DFT results

1. rubidium hexafluorozirconate (space group P-3m1): r2SCAN+D4 (remark: without LO-TO splitting) maximum zone-center phonon frequency (no LO-TO splitting) 579 cm-1
2. cubic ZrO2 (space group Fm-3m): revTPSS (remark: without LO-TO splitting) maximum zone-center phonon frequency (no LO-TO splitting) 562 cm-1 [experiment: ZrO2 (monoclinic, P21/c): highest zone-centre phonon 757 cm⁻¹ (highest Raman-active mode, Raman spectroscopy)]